Q: What does DFT (PBEsol) give for V7Ag (Im-3m) (remark: without LO-TO splitting)?
A: The highest optical phonon frequency at Γ is 317 1/cm.